{"formula": "unpassivated clean GaAs(110) surface", "case": "reaction PH3(g) → PH2* + H* (dissociative adsorption; PH2 goes to the Al atom and H to the As atom) at two bonded surface atoms (bare Al and bare As), surface cell area 1.35 nm²", "xc": "r²SCAN+rVV10", "d(P-Al) of the new bond, product [angstrom]": 2.34, "d(H-As) of the new bond, product [angstrom]": 1.51}